OH-terminated amorphous HfO2 (6.7 OH nm⁻²), reaction O-H* + HfCp2Me2 → O-Hf(C5H5)2Me* + CH4 (HfCp2Me2 = bis(cyclopentadienyl)dimethylhafnium) at a full inhibitor layer of (dimethylamino)trimethylsilane (bound by SiMe3(NMe2) + H* → SiC3H9* + C2H7N; 2.5 per nm²), less one molecule per cell,, in-plane cell area 1.19 nm²
functional: HSE06-D3(BJ)//r2SCAN+rVV10
remark: not checked against measurements; one patch of a glass that a learned potential made
apparent barrier (transition state vs. separated reactants): -0.01 eV
ETS − EIS, with the adsorbed state as initial state (IS): 1.27 eV
transition-state destabilization by the inhibitor (positive if raised), inhibited minus uninhibited surface at their respective best sites: 0.47 eV
ΔE, separated reactants → adsorbed products: -1.89 eV
overall reaction energy, separated reactants to separated products: -2.17 eV

H-terminated Si(100)-(2×1) (one H per dimer atom), Si atom (in Cl5Si2; bonded to 3 Cl and Si) of the adsorbed product of the step Si-H* + Si2Cl6 → Si-Si(SiCl3)Cl2* + HCl (SiCl3 = trichlorosilyl), adsorbed at an areal density of 0.85/nm²
functional: r2SCAN ΔSCF on r2SCAN+rVV10 geometries
remark: not checked against measurements; the product may have lower forms
Si 2p3/2 core-level shift with respect to Si bound to 3 Cl and another Si in gaseous Si2Cl6: -1.74 eV
ΔBE_initial-state(Si 2p3/2) vs. Si bonded to 3 Cl and Si in Si2Cl6(g): -0.39 eV
ΔBE_final-state(Si 2p3/2) vs. Si bonded to 3 Cl and Si in Si2Cl6(g): -1.35 eV

indium zinc oxide (amorphous, 1 In per 1 Zn), Zn atom (bonded to 4 O; 3.86 Å from the defect) at an O vacancy (charge 0; the missing O was bonded to 2 In and 1 Zn; nearest metals Zn at 1.7 Å, In at 1.7 Å, In at 2.1 Å, In at 3.2 Å and In at 3.4 Å)
functional: DFT (r2SCAN)
remark: such values missed their lab check; a learned potential made the glass
C_Q(⁶⁷Zn): 31.6 MHz
quadrupolar asymmetry parameter ηQ: 0.08

the reaction AlH2F* → AlH2* + F* on Al/Ni-terminated NiAl(110)
functional: harmonic transition-state theory on optB88-vdW//rev-vdW-DF2
remark: the same calculation in rev-vdW-DF2 missed its lab check on barriers
log10 k_fwd (s⁻¹) at 200 °C: 5.0
log10 k_fwd (s⁻¹) at 300 °C: 6.5
log10 k_fwd (s⁻¹) at 400 °C: 7.5
lg(k_rev/s⁻¹) at 300 °C, site-normalised, unit coverages: 12.4
log10 of the reaction probability per gas-surface collision at 300 °C: 0.0

pristine mixed-dimer-terminated InP(001)-2×4, neutral Al atom on In's site, in-plane supercell area 2.77 nm²
functional: HSE06-D3(BJ)//r2SCAN+rVV10
remark: r2SCAN+rVV10 missed its lab check
segregation energy from the sixth atomic layer to the top atomic layer, negative if favourable: 0.97 eV
segregation energy from the sixth atomic layer to the second atomic layer (a fourfold site next to one cation) (negative if favourable): 0.31 eV
segregation energy from the sixth atomic layer to the second atomic layer (a fourfold site next to two cations) (negative if favourable): 0.68 eV
segregation energy from the sixth atomic layer to the second atomic layer (a threefold site next to one cation) (negative if favourable): 0.71 eV
E(layer 4) − E(layer 6): -0.07 eV

one F atom replacing one O atom in amorphous In-Ga-Zn oxide (In:Ga:Zn atomic ratio 1:3:2), averaged over sites, Fermi level at EC, chemical potentials from ½F2 and ½O2
functional: HSE06 (relaxed in HSE06)
remark: a learned potential made the glass; not checked against measurements; some of its traps are shallow in r2SCAN, and may ionise in a larger cell
formation energy in charge state -1: 0.43 eV

pristine Mo(110), reaction C6H6N* + H2O → aniline + OH* at a full inhibitor layer of aniline (bound by aniline → C6H6N* + ½ H2; 2.6 per nm²), 1.54 nm² surface unit cell, gas-phase pressure of 10 Pa
functional: transition-state theory on rev-vdW-DF2//r2SCAN+rVV10
remark: r2SCAN+rVV10 missed its lab check on layers' densities and losses
Ea(from adsorbed state, 250 °C) in the Arrhenius rate law: 1.26 eV
log10[k(250 °C)/s⁻¹] for the adsorbed precursor state reacting: -2.3
decadic logarithm of the reverse reaction rate constant, k in s⁻¹, at 250 °C: 9.1
Arrhenius desorption energy E_des of the gaseous product, T = 250 °C: 1.28 eV
250 °C desorption rate constant of the gaseous product, as log10(k/s⁻¹): 8.3
log10 of the reactive sticking coefficient at 250 °C: -15.7

bare Ir(111), surface Ir atom (bonded to 9 Ir, and to Ga of the adsorbate; level with the adsorbate-free surface's top heavy atom; one of 3 alike) beside the adsorbed product of the step GaMe3 → GaMe2* + Me*, coverage 0.98 per nm²
functional: r2SCAN on r2SCAN+rVV10 geometries
remark: the product may have lower forms
ground-state QTAIM charge of Ir: -0.14 e
final-state partial charge on Ir from Bader analysis, including the charge of the core hole: -0.29 e
peak-to-peak variation of the initial-state iridium 4f7/2 shift among like atoms: 0.12 eV

pristine W(110), MoCl5 adsorbed on a full inhibitor layer of hexanethiol (bound by HexSH → C6H13S* + ½ H2; 6.1 per nm²), in-plane cell area 1.48 nm²
functional: rev-vdW-DF2//r2SCAN+rVV10
remark: not checked against measurements; the adsorbed precursor is ionized, so this holds only at about one per cell
adsorption energy for molecular (undissociated) adsorption, negative if favourable: -1.10 eV

CH3F on N-terminated ε-TaN(10-11)
functional: rev-vdW-DF2
smallest bond length between F of the adsorbate and Ta of the surface: 2.25 angstrom
max. C-H bond length (adsorbate): 1.10 angstrom
adsorbate C–F bond length: 1.46 angstrom

rhombohedral barium titanate, Al atom occupying a Ba lattice site, Δμi = 0 for all elements, relative to the elemental phases
functional: rev-vdW-DF2 with HSE06 band edges
remark: not checked against measurements
defect formation enthalpy with the Fermi energy at midgap: 2.29 eV
ground-state defect charge for EF − EV = Eg/2: 1 e

amorphous SiO2 with 4.1 F per nm², N atom (bonded to H and 2 C; donating an H bond to F) of intact adsorbed imidazole, coverage 0.69 per nm²
functional: r2SCAN on r2SCAN+rVV10 geometries
remark: one small patch, and a learned potential made the glass; the surface is metastable, as it has a lower form
ground-state QTAIM charge of N: -1.36 e
final-state partial charge on N from Bader analysis, including the charge of the core hole: -1.27 e
screening electrons gained by the adsorbate with the core hole (Bader count, which overstates charge transfer): 0.13

amorphous form of InGaZnO4, H atom (neighbours In at 1.78 Å (which has 4 O), In at 2.06 Å (5 O); nearest O at 2.45 and 2.71 Å) at an O vacancy holding two H (charge +2; as one H on metal and a hydroxyl; the missing O was bonded to 3 In; nearest metals In at 2.0 Å, In at 2.1 Å, In at 2.3 Å, Zn at 3.1 Å and In at 3.2 Å)
functional: LAK on r2SCAN geometries
remark: such values missed their lab check, which had only other elements; a learned potential made the glass
²H quadrupolar coupling constant (C_Q): 0.064 MHz
quadrupolar asymmetry parameter ηQ: 0.19

(0001) face of beta-Si3N4 bearing 6.0 NH2 and 6.0 NH species per square nanometre, surface N atom (bonded to 2 Si, and to Si of the adsorbate; 1.4 Å below the adsorbate-free surface's top heavy atom) beside the adsorbed product of the step N-H* + N-Si(SiCl3)Cl2* → (N)2Si(SiCl3)Cl* + HCl (earlier: Si2Cl6 binds at N-H and loses Cl as HCl; SiCl3 = trichlorosilyl), adsorbed at an areal density of 0.67/nm²
functional: PBEsol ΔSCF on r2SCAN+rVV10 geometries
remark: its lab check passed, but had no case like this; the product may have lower forms
N 1s binding energy (referenced to the vacuum level of the adsorbate-free surface, calibrated to one measured line): 401.17 eV
N 1s relative binding energy (substrate line set to zero): 0.62 eV

formation of Rh(SiH2Cl)Cl2(PF3) from RhCl(PF3) and SiH2Cl2 by gas-phase oxidative addition
functional: CCSD(T)//ωB97X-D3(BJ)
remark: the same calculation in ωB97M-V missed its lab check on transition metals' reaction enthalpies
enthalpy change of the reaction at 298 K: -118.5 kJ/mol

electron-induced dipolar dissociation of gaseous IrHCl3 into H⁻ and IrCl3⁺
functional: B2GP-PLYP-D3(BJ)//ωB97X-D3(BJ)
remark: not checked against measurements; a ground state's spin is unsure
thermodynamic threshold energy at 0 K: 11.39 eV

hydroxylated β-Ga2O3(010), with 5.8 terminal OH and 5.8 bridging OH per nm², reaction O-ZnEt* + H2O → O-Zn(OH)* + C2H6 (co-reactant's ligand exchange; following O-H* + ZnEt2 → O-ZnEt* + C2H6; the grafted Zn is bonded to one O and two OH of the surface), 1.37 nm² cell
functional: HSE06-D3(BJ)//r2SCAN+rVV10
remark: r2SCAN+rVV10 missed its lab check on barriers; the barrier may be largely the molecule's release from another site
surface reaction barrier from the adsorbed reactant, E_act: 0.63 eV
apparent activation energy (TS relative to the separated reactants): -0.14 eV
Eb,rev referenced to the adsorbed products: 1.09 eV

Yb-doped tetragonal (P42/nmc) HfO2 with Yb on 18.8% of cation sites and compensating vacancies on 4.69% of O sites, zero pressure, one Hf26Yb6O61 SQS
functional: r2SCAN+rVV10
remark: not checked against measurements; the tetragonal cell is distorted, and is tetragonal only on average; nearer to cubic than to tetragonal
shortest axis of the pseudocubic unit cell: 5.101 angstrom
pseudocubic lattice parameter bpc, with apc ≤ bpc ≤ cpc: 5.104 angstrom
longest cell edge in the pseudocubic setting: 5.105 angstrom

CH3NC(CH2)NCH3 adsorbed on Si-terminated CoSi2(111)
functional: rev-vdW-DF2
net QTAIM charge on the adsorbate: -1.29 e
work-function difference between the surface with and without the adsorbate, one adsorbate per 1.12 nm²: -0.82 eV
maximum harmonic vibrational wavenumber of the adsorbate: 3169 cm⁻¹

a-InGaZnO (In:Ga:Zn = 5:1:6), O atom (bonded to 2 In and 2 Zn at 1.98 to 2.18 Å), pristine, quenched model 3
functional: LAK on r2SCAN geometries
remark: such values missed their lab check; a learned potential made the glass
C_Q(¹⁷O): 3.85 MHz

GaN, layered hexagonal, buckling suppressed by constraint, B dopant on 16.7% of cation sites, Ga40B8N48 SQS supercell, one configuration, coherent with wurtzite (0001) at -2% biaxial strain
functional: DFT (r2SCAN)
remark: not checked against measurements
lattice parameter a: 3.015 angstrom
c: 5.877 angstrom

bare TiN(100), reaction C2H3O2* + H2O → AcOH + OH* at a full inhibitor layer of acetic acid (bound by AcOH → C2H3O2* + ½ H2; 5.6 per nm²), 1.78 nm² cell
functional: rev-vdW-DF2//r2SCAN+rVV10
remark: r2SCAN+rVV10 missed its lab check on layers' densities and losses; a higher saddle may lie on the way; the saddle may be that of another motion; the top comes before the co-reactant splits
ETS − EIS, with the adsorbed state as initial state (IS): 1.33 eV
apparent barrier (transition state vs. separated reactants): 0.69 eV

gas-phase DEA reaction SiHClBrI + e⁻ → SiHClI⁻ + Br
functional: B2GP-PLYP-D3(BJ)//ωB97X-D3(BJ)
remark: not checked against measurements
thermodynamic threshold energy at 0 K: 1.31 eV

the gas-phase protolysis Al(CH3)2Cl + HCOOH → Al(HCOO)(CH3)2 + HCl
functional: PW6B95-D3(BJ)//ωB97X-D3(BJ)
enthalpy change of the reaction at 298 K: -39.5 kJ/mol

CH3NC(CH3)O* + O* → CH3C(O)NCH2* + OH* on Ru(0001)
functional: r2SCAN+rVV10//rev-vdW-DF2
remark: the same calculation in rev-vdW-DF2 missed its lab check
E_act vs. separately adsorbed reactants: 1.50 eV

hydroxylated wurtzite ZnO(0001) (5.6 bridging OH nm⁻²) after F substitution of 5.5 OH nm⁻², 1.08 nm² slab cell
functional: HSE06//r2SCAN+rVV10
remark: the polar slab has an unscreened field
highest occupied energy level of the slab with respect to vacuum: -7.64 eV
LUMO energy of the slab with respect to the vacuum level: -4.71 eV

scandium-doped wurtzite GaN (8.33% of cation sites), (0001) film with εxx = εyy = +3% in the film plane, one Ga44Sc4N48 SQS supercell, all dipoles reversed together via the layered hexagonal structure
functional: HSE06 on r2SCAN+rVV10 geometries
calculated energy gap (at the transition state): 2.87 eV

gas-phase reaction Ge(OMe)2 → GeH(OMe) + HCHO
functional: PBE0-D3(BJ)
remark: not checked against measurements; the saddle lies below the separated products
one-step enthalpic barrier at 298 K: 170.7 kJ/mol
entropy change from reactants to transition state at 298 K and 1 bar, one step: 0 J/(mol K)

neutral Ca atom interacting with a neutral Pt atom in vacuum, lowest state found, impact parameter b = 0, vs. Ecm
functional: scalar-relativistic r2SCAN
remark: not checked against measurements
minimum internuclear distance at a collision energy of 300 eV: 0.852 angstrom
minimum internuclear distance at a collision energy of 1000 eV: 0.627 angstrom
minimum internuclear distance at a collision energy of 3000 eV: 0.4446 angstrom

gas-phase reaction CoCl2(PH3) → CoCl2 + PH3
functional: a collision-limit estimate on r2SCAN-D4//PBE0-D3(BJ)
remark: not checked against measurements
log10 k∞ (s⁻¹), upper bound, 200 °C: 7.8
log10 k∞ (s⁻¹), upper bound, 300 °C: 9.1
log10 k∞ (s⁻¹), upper bound, 400 °C: 10.1

(0001)-oriented wurtzite AlN between shorted (110)-oriented tungsten electrodes, monodomain ferroelectric 8 cation layers thick, bcc W strained to be commensurate with it, sharp interfaces
functional: RPBE on r2SCAN+rVV10 geometries
remark: the same calculation in r2SCAN+rVV10 missed its lab check; includes any change in the interface's bonding
electron barrier with polarization pointing away from the electrode minus that with it pointing toward the electrode: -0.84 eV

neutral H atom interacting with a neutral Sr atom in vacuum, lowest state found, classical two-body scattering using the repulsive portion of V(R), COM collision energy
functional: scalar-relativistic r2SCAN
remark: not checked against measurements
MTCS at 100 eV: 1.12 Å²
MTCS at 300 eV: 0.479 Å²
MTCS at 1000 eV: 0.156 Å²
MTCS at 3000 eV: 0.0493 Å²